[B3LYP-D4/C-PCM with 12 explicit outer waters] aqueous [Cu(C2H4NO2)3]⁻, square pyramidal, doublet, ligand bound by 3 amine N and 2 carboxyl O; ligand, in any protonation state: glycinate: mean bond length from Cu to the ligand's amine N = 2.035 Å, mean bond length from Cu to the ligand's carboxyl O = 2.149 Å, number of hydrogen bonds donated to the outer waters = 2, number of hydrogen bonds accepted from the outer waters = 9